DFT results

Formula	Case	Theory	Remark	Result
first transition state in the aqueous cleavage of the In-O bond of In(OH)2(H2O)-OSn(OH)3 (a cluster model of an oxide of In, Ga, Zn or Sn, such as IGZO or ITO) by H3PO4	3 further explicit waters, etchant at 1 mol/L, a path on which the metal first binds the new group; at this point: In-O forms	B3LYP-D4/C-PCM	-	In-O bond distance (bond to the leaving group) 2.205 Å; imaginary frequency magnitude 78 cm^-1; indium–oxygen separation along the forming bond 3.010 Å; angle between the forming bond and the leaving-group bond 87 °
gaseous In(OAc)⁺	doublet, cation of: (acetato)indium	ωB97X-D3(BJ)	-	In(center)–O(ligand) distance 2.150 Å; O-In-O bond angle 61 °
the third transition state in the aqueous cleavage of the In-O bond of In(OH)2(H2O)-OSi(OH)3 (a cluster model of a silicate of In) by HF	3 further explicit waters, etchant at 1 mol/L, a path on which the metal first binds the new group; at this point: In-O breaks	B3LYP-D4/C-PCM	-	In-O bond distance (bond to the leaving group) 2.983 Å; imaginary frequency magnitude 61 cm^-1
gaseous InO2⁺	singlet, cation of: indium dioxide	ωB97X-D3(BJ)	a ground state's spin is unsure	In(center)–O(ligand) distance 1.929 Å; O-In-O bond angle 180 °